Calculated properties

Task: estimate the LAK result for Gd<sub>2</sub>O<sub>3</sub> [P6/mmm, #191].
Answer: largest local spin magnetic moment μ<sub>spin</sub> 6.710 μB

Q: What does HSE06 give for InCrBr<sub>3</sub> [P2<sub>1</sub>/c, #14] (-1.5% biaxial strain in the (001) plane)?
A: The largest local spin magnetic moment μ<sub>spin</sub> is 3.786 μB.

Task: estimate the PBE+U result for K<sub>2</sub>Ti<sub>7</sub>Mn<sub>2</sub>O<sub>19</sub> [C2/m, #12].
Answer: largest local spin magnetic moment μ<sub>spin</sub> 3.140 μB

Q: What does RPBE give for a sheet of VFeBr6?
A: The largest local spin magnetic moment μ<sub>spin</sub> is 3.723 μB.

Q: What does HSE03 give for NiN<sub>6</sub>H<sub>12</sub>O<sub>4</sub> [C2/m, #12]?
A: The largest local spin magnetic moment μ<sub>spin</sub> is 1.632 μB.

Q: What does PBE+U give for NaTl<sub>2</sub>CrF<sub>6</sub> [Fm-3m, #225]?
A: The largest local spin magnetic moment μ<sub>spin</sub> is 2.910 μB.

Q: What does r2SCAN give for Na<sub>6</sub>VMn<sub>2</sub>F<sub>18</sub> [P-3m1, #164]?
A: The largest local spin magnetic moment μ<sub>spin</sub> is 2.820 μB.

Q: What does HSEsol give for cubic LaCoO<sub>3</sub> [Pm-3m, #221] (remark: doubtful)?
A: The largest local spin magnetic moment μ<sub>spin</sub> is 0.007 μB.

Q: What does r2SCAN+rVV10 give for spinel FeCr<sub>2</sub>O<sub>4</sub>?
A: The largest local spin magnetic moment μ<sub>spin</sub> is 3.219 μB.

When unstrained MnI2 (hexagonal, P-3m1) is measured, the ordered moment is 4.6 μB (for Mn, neutron diffraction).
Q: What does PBE give for MnI2 [C2/m] (-0.8% uniaxial strain along [010])?
A: The largest local spin magnetic moment μ<sub>spin</sub> is 4.220 μB.

Q: What does AM05+U give for spinel MnIn<sub>2</sub>O<sub>4</sub> (-1.5% biaxial strain in the (001) plane)?
A: The largest local spin magnetic moment μ<sub>spin</sub> is 4.584 μB.

Task: estimate the HSE06 result for ordered Cu<sub>2</sub>Ge<sub>0.5</sub>Si<sub>0.5</sub>O<sub>4</sub> [I-4, #82].
Answer: largest local spin magnetic moment μ<sub>spin</sub> 0.798 μB

Task: estimate the PBEsol result for ReNiPt<sub>4</sub>Ga<sub>2</sub> [R-3m, #166] (remark: doubtful).
Answer: largest local spin magnetic moment μ<sub>spin</sub> 1.039 μB

Task: estimate the PBE result for MoReS3Se [P3m1] (+2.4% biaxial strain in the (0001) plane).
Answer: largest local spin magnetic moment μ<sub>spin</sub> 0.482 μB

Task: estimate the LDA result for MgCoO<sub>2</sub> [P3m1, #156] (remark: not the ground state).
Answer: largest local spin magnetic moment μ<sub>spin</sub> 2.344 μB

Q: What does PW91 give for MnZnS<sub>2</sub> [Cm, #8]?
A: The largest local spin magnetic moment μ<sub>spin</sub> is 4.307 μB.